Calculated properties

Crystal  System  Method  Remark  Result
the gas-phase reaction Hf(N(CH3)2)3Cp + Si(OH)(NH2)3 → Hf(OSi(NH2)3)(N(CH3)2)3 + CpH  second reactant: a molecular model of a silanol on nitride; surface modeled: silicon nitride  transition-state theory with Eckart tunneling on ωB97M-V//ωB97X-D3(BJ)  not checked against measurements; another of the model's groups binds in the highest saddle, which may lie too low  common logarithm of the limiting high-pressure reaction probability per collision at 100 °C -10.5; common logarithm of the limiting high-pressure reaction probability per collision at 200 °C -10.1; common logarithm of the limiting high-pressure reaction probability per collision at 300 °C -9.7; common logarithm of the limiting high-pressure reaction probability per collision at 400 °C -9.5
clean tungsten (110) surface  reaction Mo(CO)6 → Mo(CO)5* + CO* at a full inhibitor layer of butanal (bound by butanal → C4H7O* + ½ H2; 4.0 per nm²), less one molecule per cell,, 1.48 nm² supercell, gas pressure 10 Pa  transition-state theory on r2SCAN+rVV10  not checked against measurements; an upper limit; with estimated vibrations  log10 of the reactive sticking coefficient at 250 °C 0.0
the gas-phase protolysis WCl5 + N2H4 → W(NH2NH)Cl4 + HCl  -  transition-state theory with Eckart tunneling on ωB97M-V//ωB97X-D3(BJ)  this method missed its lab check on rates; a lower saddle may exist; a far lower saddle may exist; overstated, as the saddle lies below the reactants; strong spin-orbit coupling is left out  common logarithm of the limiting high-pressure reaction probability per collision at 100 °C -1.7; common logarithm of the limiting high-pressure reaction probability per collision at 200 °C -2.7; common logarithm of the limiting high-pressure reaction probability per collision at 300 °C -3.3; common logarithm of the limiting high-pressure reaction probability per collision at 400 °C -3.7
gas-phase reaction SiCl3(CH2CH2CH3) + B(OH)(OSiH3)2 → SiCl2(CH2CH2CH3)(OB(OSiH3)2) + HCl  second reactant: a molecular model of boron's hydroxyl; surface modeled: silica  transition-state theory with Eckart tunneling on ωB97M-V//ωB97X-D3(BJ)  not checked against measurements; part of the path wasn't followed, so the barrier may be higher  common logarithm of the limiting high-pressure reaction probability per collision at 100 °C -19.9; common logarithm of the limiting high-pressure reaction probability per collision at 200 °C -17.1; common logarithm of the limiting high-pressure reaction probability per collision at 300 °C -15.4; common logarithm of the limiting high-pressure reaction probability per collision at 400 °C -14.1